First-principles data

Task: estimate the HSE03 result for Nb11Mo (Cmmm).
Answer: computed band gap 0.00 eV

Task: estimate the HSE06 result for a B₅P₂AsSb₂(100) slab (C2, No. 5) (3.8 Å film).
Answer: computed band gap 0.00 eV

Q: What does HSE06 give for a (11-20) film of YbHg2 (about 10 Å thick, with Ag for the outermost Hg)?
A: The computed band gap is 0.00 eV.

Task: estimate the HSE06 result for V (Pm-3n).
Answer: computed band gap 0.00 eV
Measurements on V (Im-3m) find a band gap of 0 eV (a metal, no gap).

Task: estimate the HSE06 result for the (100) surface of FrCuO2 (Cmcm) (5.5 Å film).
Answer: computed band gap 3.04 eV

Task: estimate the LDA result for PtNiAgAl₃ intermetallic (P3m1, No. 156).
Answer: computed band gap 0.00 eV

Q: What does HSE06+D3(BJ) give for a 2D slab of HfZrV₂S₈ (hafnium zirconium vanadium sulfide) (C2/m, No. 12) (2 layers) (remark: doubtful: the cells may differ in a second way, such as a distortion that only some of them made, so their differences needn't come from the stated change)?
A: The computed band gap is 0.96 eV.

Task: estimate the PBEsol result for Sr₃SeTeS (C2/m, No. 12) (remark: doubtful: it relaxed to a cell whose proportions differ from the given one's by over 8%).
Answer: computed band gap 1.74 eV